First-principles data

Calculations on Sc₂Ru₃Ga₃ (space group Pmmm) with r²SCAN yield a mean Bader charge (Sc) of 1.49 e, a mean Bader charge (Ru) of -0.96 e and a mean Bader charge (Ga) of -0.04 e.